DFT results

crystal; space group; system; theory; remark; result
Mo (110), bare; -; "MoCl5 adsorbed on a full inhibitor layer of ethanol (bound by EtOH → C2H5O* + ½ H2; 5.9 per nm²), A = 1.54 nm² per cell"; r2SCAN+rVV10; "not checked against measurements; the adsorbed precursor is ionized, so this holds only at about one per cell"; non-dissociative adsorption energy (negative if bound) -2.65 eV
amorphous Si3N4 with 4.3 NH2 and 4.3 NH per nm²; -; reaction NH2* + HexSH → C6H13S* + NH3 (HexSH = hexanethiol), 1.16 nm² cell, gas at 10 Pa; transition-state theory on HSE06-D3(BJ)//r2SCAN+rVV10; "r2SCAN+rVV10 missed its lab check on sticking probabilities; a higher saddle may lie on the way; its edge-sharing tetrahedra may be unusually reactive; one patch of a glass that a learned potential made; the slab has a lower form"; "log10 of the site-normalised net rate (s⁻¹) at 150 °C, parallel reactions not considered -3.4; log10 of the site-normalised net rate (s⁻¹) at 250 °C, parallel reactions not considered -3.2; log10 of the site-normalised net rate (s⁻¹) at 350 °C, parallel reactions not considered -3.1; log10 of the site-normalised net rate (s⁻¹) at 450 °C, parallel reactions not considered -2.9"
(101)-oriented α-cristobalite SiO2 with a single-silanol surface concentration of 4.9 × 10¹⁴ cm⁻²; -; "surface O atom (bonded to H and Si, and to Si of the adsorbate; donating an H bond to O; 0.3 Å below the adsorbate-free surface's top heavy atom) beside intact adsorbed SiH2, coverage 0.61 × 10¹⁴ cm⁻²"; PBEsol ΔSCF on r2SCAN+rVV10 geometries; "its lab check passed, but had no case like this; at best metastable, as a reacted form is lower"; "O 1s XPS peak position on a binding-energy scale zeroed at the adsorbate-free surface's vacuum level and calibrated with one measured line 539.74 eV; ΔEB(O 1s) relative to the substrate line 1.79 eV"
solid Fe(tBu-amd)2; -; molecular crystal, space group Aea2, 2 formula units per primitive cell; rev-vdW-DF2; -; "mean bond length ⟨d(Fe–N)⟩ 2.014 Å; shortest intermolecular hydrogen–hydrogen contact distance 2.14 Å; intermolecular d_min(C···H) 2.84 Å; shortest intermolecular carbon–carbon contact distance 3.61 Å"
gas-phase reaction MoCl5 + SiH(OSiH3)3 → MoHCl4 + SiCl(OSiH3)3; -; "second reactant: a molecular model of a hydride; surface modeled: silica"; ωB97M-V//ωB97X-D3(BJ); -; "κ_Eckart (highest TS, 100 °C) 1; κ_Eckart (highest TS, 200 °C) 1; κ_Eckart (highest TS, 300 °C) 1; κ_Eckart (highest TS, 400 °C) 1"
AlBrI3 adspecies on the Al termination of Al3Ti(110); -; -; rev-vdW-DF2; -; "d_min(I–Al), adsorbate I to surface Al 2.91 Å; d(Al–Br) in the adsorbate 2.27 Å; length of the longest Al-I bond within the adsorbed species 2.62 Å"
amorphous gallium-zinc oxide (1:2 Ga:Zn); -; "H atom (neighbours Zn at 1.66 Å (which has 3 O), Zn at 1.68 Å (4 O); nearest O at 2.66 and 2.73 Å) at an O vacancy holding two H (charge 0; as two H on metals; the missing O was bonded to 2 Ga and 1 Zn; nearest metals Ga at 1.8 Å, Zn at 2.0 Å, Zn at 2.5 Å, Zn at 2.6 Å and Zn at 3.5 Å)"; LAK on r2SCAN geometries; "such values missed their lab check, which had only other elements; a learned potential made the glass; includes a lasting rearrangement of the glass"; "electric quadrupole coupling constant C_Q of the ²H nucleus 0.056 MHz; EFG tensor asymmetry 0.65"
F-transfer step from adsorbed CF3C(O)CC(CF3)O to the Rh(211) surface, CF3C(O)CC(CF3)O* → CF2C(O)CC(CF3)O* + F*; -; -; harmonic transition-state theory on RPBE//rev-vdW-DF2; -; "log10 of the forward rate constant in s⁻¹ at 200 °C 4.5; log10 of the forward rate constant in s⁻¹ at 300 °C 6.1; log10 of the forward rate constant in s⁻¹ at 400 °C 7.2; log10 of the backward rate constant in site⁻¹ s⁻¹ at 300 °C and unit coverages -4.2"
the gas-phase dissociation Cu(OEt) → Cu + OEt; -; -; PBE0-D3(BJ)//ωB97X-D3(BJ); "not checked against measurements; a structure keeps a stray imaginary mode"; bond dissociation energy at 0 K 2.26 eV
bare (111)-oriented copper surface; -; "F atom (in F3Ge; bonded to Ge, and to Cu of the surface; one of 2 alike) of reacted GeF4 (split into F3Ge (on Cu) and F (on Cu)), coverage 1.14 × 10¹⁴ cm⁻²"; PBEsol ΔSCF on r2SCAN+rVV10 geometries; "not checked against measurements; other products may be lower"; ΔBE(F 1s) vs. F bonded to Ge in GeF4(g) (adsorbate-free surface work function Φ added) -4.85 eV
V_O near the a-HfO2/a-In3GaZn2O8 interface; -; 2.0 Å into the amorphous In3GaZn2O8 from interface 2, total charge 0, reaction: the O vacancy + H2 → 2 H on its cations; r2SCAN meta-GGA; "one path at one site in one model; not checked against measurements"; final-state energy on the reaction path, measured from the unreacted neutral site and isolated H2 0.60 eV
bixbyite indium(III) oxide; -; substitutional S impurity at the O site, charge state +2; r2SCAN meta-GGA; such values missed their lab check; "initial-state O 1s core-level binding energy shift relative to the pristine crystal for an atom 1.7 Å from the defect center 2.49 eV; oxygen 1s initial-state chemical shift in binding energy, referenced to the perfect lattice and averaged over the 2 atoms in the lower-valued of 2 distinct sets lying 3.0 Å from the centre of the defect 0.60 eV; O 1s BE(defective) − BE(pristine), initial state only, single atom, higher-valued of 2 kinds of site at 3.0 Å from the defect centre 0.74 eV; initial-state O 1s BE shift vs. pristine bulk (one atom at 3.3 Å from the defect center, lower-valued of 2 distinct environments there) 1.00 eV; O 1s BE(defective) − BE(pristine), initial state only, single atom, higher-valued of 2 kinds of site at 3.3 Å from the defect centre 1.09 eV; initial-state contribution to the O 1s XPS binding-energy shift from the pristine crystal, averaged over 2 atoms 3.4 Å from the defect centre 0.78 eV"
P42/nmc-phase ZrO2 with 6.25% Y and 6.25% Ga cation substitution, compensated by vacancies on 3.12% of the O sites; -; unstressed, disorder represented by a single Zr28Y2Ga2O62 quasirandom cell; r2SCAN+rVV10; not checked against measurements; "bulk modulus K (VRH) 212 GPa; shear modulus G (VRH) 75 GPa"
atomic B on the ferromagnetic Co(0001) surface; -; boron in the energetically favored site, area density 2.1 nm⁻²; rev-vdW-DF2; -; "height of B relative to the top atomic plane of the clean surface 1.16 Å; minimum B–Co interatomic distance 1.88 Å; Bader charge on B -0.01 e; change in the slab's magnetic moment -1.5 μB"
hydrogen-passivated Si0.5Ge0.5(100)-2×1 surface (one H on each dimer atom); -; "O atom (in O3Ru; bonded to Ru, and to Si of the surface) of reacted RuO4 (split into O3Ru (on Ge and Si) and O (on Si)), coverage 0.82 × 10¹⁴ cm⁻²"; r2SCAN ΔSCF on r2SCAN+rVV10 geometries; "not checked against measurements; one random arrangement of the alloy; other products may be lower"; "O 1s binding energy shift relative to O bonded to Ru in gas-phase RuO4 -4.13 eV; O 1s initial-state shift vs. Ru-bound O in RuO4(g) -2.55 eV; final-state relaxation contribution to the O 1s chemical shift from oxygen bonded to ruthenium in the free RuO4 molecule -1.58 eV"
amorphous InGaZnO4 generated with a cooling rate of 270 K/ps; -; "Zn atom (bonded to 5 O; 3.74 Å from the defect) at interstitial H (charge -1; as a hydroxyl; nearest metals Zn at 2.6 Å, In at 2.6 Å, In at 2.7 Å, Ga at 3.0 Å and In at 3.4 Å)"; r2SCAN meta-GGA; "not checked against measurements; a learned potential made the glass; metals trap two of the electrons, and in HSE06 such forms are almost never as stable as charge +1; without the cell's charged background, about 0.2 eV higher per unit of positive charge; with the core hole its sign may differ"; "Zn 1s binding energy shift without final-state effects, relative to the Zn average in the defect-free film 0.01 eV; initial-state ΔBE(Zn 1s) vs. the same atom without the defect 0.20 eV"
gas-phase reaction YCl2(NiPr2) → YCl2 + NiPr2; -; -; PBE0-D3(BJ); not checked against measurements; "bond dissociation enthalpy (BDE) at 298 K 368.2 kJ/mol; reaction entropy at 298 K and 1 bar 182 J/(mol K)"
otherwise bare AlN(10-10); -; "reaction In(CH3)3(g) + NH2* → NH(In(CH3)2)* + CH4(g) (exchange with a surface group; the two bonds swap partners) at a surface Al atom, with an H-terminated N neighbour, 1.23 nm² supercell"; transition-state theory on RPBE//r2SCAN+rVV10; "not checked against measurements; the reference surface relaxed to a lower form; the surface rearranged as it relaxed"; "lg(r/s⁻¹) per free surface site, gas → TS, 1 Torr, 1100 °C -3.4; lg(r/s⁻¹) per free surface site, gas → TS, 1 Torr, 1350 °C -2.8; lg(r/s⁻¹) per free surface site, gas → TS, 1 Torr, 1600 °C -2.4; log₁₀ of the first-order rate constant for reaction from the adsorbed state, in s⁻¹, at 1100 °C 7.5; log₁₀ of the first-order rate constant for reaction from the adsorbed state, in s⁻¹, at 1350 °C 8.4; log₁₀ of the first-order rate constant for reaction from the adsorbed state, in s⁻¹, at 1600 °C 9.0"
gaseous SiCl2(OEt); -; name: dichloro(ethoxo)silicon; ωB97M-V//ωB97X-D3(BJ); -; "Si 3p AO contribution to the ionized MO (vertical ionization) 30 %; Si 3s AO contribution to the ionized MO (vertical ionization) 26 %; Cl 3p AO contribution to the ionized MO (vertical ionization) 25 %; O 2p AO contribution to the ionized MO (vertical ionization) 11 %; contribution from outside the free atoms' occupied shells to the orbital emptied by vertical ionisation 6 %; √⟨r²⟩ of the orbital emptied upon vertical ionization 1.8 Å"
m-HfO2(010) with TiN(001) top and bottom electrodes and 3.7 additional O atoms per nm²; -; "Hf atom (bonded to 6 O at 1.99 to 2.21 Å; bonded to the added O; 3.1 Å into the monoclinic HfO2(010) from the electrode's outer plane) at interstitial O (1.7 Å into the monoclinic HfO2(010) from the electrode's outer plane) in a stack"; PBEsol ΔSCF on r2SCAN geometries; "atoms' shifts narrowly missed their lab check; one small model of the interface; includes a wider rearrangement of the stack; the shift's zero is unsure by a few tenths of an eV; the frozen core made Hf's shifts 21% too large in test molecules"; "ΔEB(Hf 4f) with respect to the mean EB 3 to 5.5 Å from the metal in monoclinic HfO2(010) without the defect -0.29 eV; Hf 4f ΔBE, initial-state part (ref. mean line 3–5.5 Å from the metal in defect-free m-HfO2(010)) -0.11 eV; final-state binding-energy shift ΔE_final of Hf 4f w.r.t. the site average in pristine m-HfO2(010) at a distance of 3 to 5.5 Å from the metal -0.18 eV"
As dangling bond (backed by one Al, one Ga and one In) with added F near the interface of Al2O3 on As-terminated In0.5Ga0.5As(001); -; in In0.5Ga0.5As, 0.8 Å from the lower As-terminated In0.5Ga0.5As(001)/Al2O3 interface (no. 2); r2SCAN meta-GGA; "one site in one model; the carrier is trapped on other atoms nearby; the site was built around H, so may be tight; a lower structure may be missing; a nearby site is lower; a lower state of another sort isn't counted; not checked against measurements"; fluorine binding energy (positive when bound, relative to the free atom) for a charge-conserving reaction at q = 0 3.75 eV
vacuum-separated HfO2 (011) slab containing 12 cation layers and constructed from the monoclinic structure (space group P21/c); -; without adsorbed species; r2SCAN+rVV10; "not checked against measurements; the k-mesh can miss a band edge"; "ionization energy averaged over both surfaces 6.34 eV; electron affinity averaged over both surfaces 1.85 eV; theoretical band gap (counting any surface states) 4.50 eV"
Al adatom on Al-terminated fluorite PtAl2(111); -; bulk-truncated surface, most stable termination; DFT (PBEsol); not checked against measurements; E_f^eff at 300 °C (relative to stoichiometric bulk) 0.25 eV
bare monoclinic HfO2(-111); -; reaction Hf* + 4 Hhfac(g) → Hf vacancy holding 4 H + Hf(hfac)4(g) at a top Hf atom (originally bonded to 6 O), 1.31 nm² cell; RPBE//r2SCAN+rVV10; r2SCAN+rVV10 missed its lab check on which materials etch; overall energy of reaction per atom etched -1.43 eV
[Bi(C2H5NO2)(OH)(H2O)3]2+ in water; -; "pentagonal pyramidal, singlet, ligand bound by 2 carboxyl O, protonated at amine N; ligand, in any protonation state: glycinate"; ωB97M-V/SMD//B3LYP-D4 with 12 explicit outer waters; -; sum of IAO charges on the outer-shell water molecules 0.46 e
one Au adatom on freestanding monolayer h-BN with a ring vacancy of six atoms whose 6 edge atoms each bear one H; -; -; rev-vdW-DF2 on r2SCAN+rVV10 geometries; not checked against measurements; trans-sheet penetration energy barrier measured from the as-landed position 0.66 eV
P substituting for Al at the Σ3 (112)[1-10] symmetric tilt grain boundary in CsCl-type RhAl; -; substituting for Al 1.3 Å from the boundary plane, one solute atom per 0.87 nm²; r2SCAN meta-GGA; not checked against measurements; segregation energy relative to a substitutional site in bulk RhAl (negative = favorable segregation) -0.95 eV
rs-GaN with 16.7 cation% Ca and 16.7 cation% Hf; -; unstressed, disorder represented by a single Ga32Ca8Hf8N48 quasirandom cell; r2SCAN+rVV10; -; "effective coordination number of N 3.9; average bond length of N 2.062 Å"
Langmuir–Hinshelwood step Si3H8* + Cl* → SiH3SiH2SiH2* + HCl* on the Si termination of RhSi(011) (structure type MnP, lattice constants b < a < c); -; -; harmonic transition-state theory on RPBE//rev-vdW-DF2; only an estimate, as no saddle converged; "log₁₀(k1/s⁻¹), forward step, per site with θ = 1 for each adsorbed reactant, T = 200 °C 1.5; log₁₀(k1/s⁻¹), forward step, per site with θ = 1 for each adsorbed reactant, T = 300 °C 3.7; log₁₀(k1/s⁻¹), forward step, per site with θ = 1 for each adsorbed reactant, T = 400 °C 5.3; log10 of the backward rate constant in site⁻¹ s⁻¹ at 300 °C and unit coverages 5.2"
InF3 (01-12) surface; -; ligand transfer F* + BCl3 → Cl* + BFCl2, which hands Cl to a top In atom (originally bonded to 6 F), surface area of 1.17 nm² per cell; r2SCAN+rVV10; -; "zero-point correction to the adsorption energy before reaction 0.03 eV; zero-point contribution to the reaction energy with reactants and products both at infinite separation 0.02 eV"
GaF3(s); R-3c; etch reaction GaF3(s) + CH3OH(g) → GaF2(OCH3)(g) + HF(g); rev-vdW-DF2//r2SCAN+rVV10; only r2SCAN+rVV10 has a lab check's verdict; overall energy of reaction per atom etched 2.39 eV
amorphous multicomponent oxide with In, Ga and Zn cations in a mole ratio of 10:1:1; -; "O atom (of a hydroxyl; neighbours In at 2.08 Å (which has 5 O), In at 2.13 Å (6 O); H at 0.970 Å; 0.97 Å from the defect) at interstitial H (charge +1; as a hydroxyl; nearest metals In at 2.5 Å, In at 2.7 Å, Ga at 2.7 Å, In at 2.8 Å and In at 2.9 Å)"; r2SCAN meta-GGA; "such values missed their lab check; a learned potential made the glass; includes a lasting rearrangement of the glass"; "nuclear quadrupole coupling constant C_Q of ¹⁷O -5.66 MHz; EFG tensor asymmetry 0.80"